## ScInSnI6 (P312)
r2SCAN+rVV10 shifted to the HSE06 gap results
refractive index at 589 nm (across c): 2.75
refractive index at 589 nm (along c): 2.58

## Ca2P2Se6 (P21/c)
r2SCAN shifted to the HSE06 gap results
refractive index at 589 nm (along b): 2.63
refractive index at 589 nm (at 22° from a): 2.66
refractive index at 589 nm (at 12° from c): 2.72

## Li4MnFe3(BO3)4 (P1)
r2SCAN+U shifted to the HSE06 gap results
refractive index at 589 nm (at 16° from c): 1.74
refractive index at 589 nm (at 29° from a): 1.78
refractive index at 589 nm (at 8° from b): 1.78

## LiCe2Ag3S6 (C2/m)
r2SCAN shifted to the HSE06 gap results
refractive index at 589 nm (at 16° from c): 3.01
refractive index at 589 nm (along b): 3.38
refractive index at 589 nm (at 25° from a): 3.63

## Ba7Pt(BO3)6 (R-3)
r2SCAN shifted to the HSE06 gap results
refractive index at 589 nm (across c): 1.85
refractive index at 589 nm (along c): 1.87

## RbAg2FeF8 (P-1)
r2SCAN+U shifted to the HSE06 gap results
refractive index at 589 nm (at 51° from a): 1.56
refractive index at 589 nm (at 42° from a): 1.77
refractive index at 589 nm (at 43° from c): 1.85

## LiInI4 (P2_1/c)
r2SCAN+rVV10 shifted to the HSE06 gap results
refractive index at 589 nm (along b): 2.14
refractive index at 589 nm (at 34° from c): 2.18
refractive index at 589 nm (at 36° from a): 2.24

## TaO2 (P2_1/c)
r2SCAN shifted to the HSE06 gap results
refractive index at 589 nm (along b): 2.87
refractive index at 589 nm (at 9° from c): 3.09
refractive index at 589 nm (nearly perpendicular to the bc plane): 3.45

## TlCrH2Cl8 (P-1)
r2SCAN+U+rVV10 shifted to the HSE06 gap results
refractive index at 589 nm (at 37° from a): 1.91
refractive index at 589 nm (at 39° from b): 1.98
refractive index at 589 nm (at 3° from c): 2.14

## Li5CrCl8 (Cmmm)
r2SCAN+U shifted to the HSE06 gap results
refractive index at 589 nm (along a): 1.79
refractive index at 589 nm (along b): 1.79
refractive index at 589 nm (along c): 1.80

## GdErO2Br2 (P4mm)
r2SCAN+rVV10 shifted to the HSE06 gap results
refractive index at 589 nm (across c): 2.06
refractive index at 589 nm (along c): 1.97

## Sb2TeSe2 (Pnma)
r2SCAN+rVV10 shifted to the HSE06 gap results
refractive index at 589 nm (along a): 4.47
refractive index at 589 nm (along b): 2.93
refractive index at 589 nm (along c): 4.51

## CaGeBr4 (C2/m)
r2SCAN+rVV10 shifted to the HSE06 gap results
refractive index at 589 nm (nearly perpendicular to the bc plane): 2.14
refractive index at 589 nm (at 3° from c): 2.21
refractive index at 589 nm (along b): 2.24

## CrP2O7 (P2_1)
r2SCAN+U shifted to the HSE06 gap results
refractive index at 589 nm (at 8° from c): 2.32
refractive index at 589 nm (along b): 2.51
refractive index at 589 nm (nearly perpendicular to the bc plane): 3.38

## YAgS2 (Pnma)
r2SCAN shifted to the HSE06 gap results
refractive index at 589 nm (along a): 3.15
refractive index at 589 nm (along b): 3.07
refractive index at 589 nm (along c): 2.88

## Dy2CBrCl (P3m1)
r2SCAN+rVV10 shifted to the HSE06 gap results
refractive index at 589 nm (across c): 2.41
refractive index at 589 nm (along c): 2.58

## Rb2Pt3NpS6 (Fmmm)
r2SCAN+rVV10 shifted to the HSE06 gap results
refractive index at 589 nm (along a): 3.32
refractive index at 589 nm (along b): 2.58
refractive index at 589 nm (along c): 3.15

## RbPrBeF6 (P2_1/m)
r2SCAN shifted to the HSE06 gap results
refractive index at 589 nm (at 56° from c): 1.46
refractive index at 589 nm (at 33° from a): 1.47
refractive index at 589 nm (along b): 1.47

## LiUI4Cl2 (C2)
r2SCAN+rVV10 shifted to the HSE06 gap results
refractive index at 589 nm (at 35° from a): 2.17
refractive index at 589 nm (along b): 2.73
refractive index at 589 nm (at 50° from c): 2.93

## Ce3PuO8 (Cmmm)
r2SCAN shifted to the HSE06 gap results
refractive index at 589 nm (along a): 2.51
refractive index at 589 nm (along b): 2.53
refractive index at 589 nm (along c): 2.46

## AgGaSiO4 (I-4)
r2SCAN shifted to the HSE06 gap results
refractive index at 589 nm (across c): 1.72
refractive index at 589 nm (along c): 1.70

## La2Cu2O2SeS (P4mm)
r2SCAN shifted to the HSE06 gap results
refractive index at 589 nm (across c): 2.71
refractive index at 589 nm (along c): 2.57

## Cs2TiO2S (Cmcm)
r2SCAN shifted to the HSE06 gap results
refractive index at 589 nm (along a): 1.98
refractive index at 589 nm (along b): 2.14
refractive index at 589 nm (along c): 2.08

## K5InMo4O16 (C2/c)
r2SCAN shifted to the HSE06 gap results
refractive index at 589 nm (at 13° from c): 1.87
refractive index at 589 nm (along b): 1.88
refractive index at 589 nm (at 11° from a): 1.92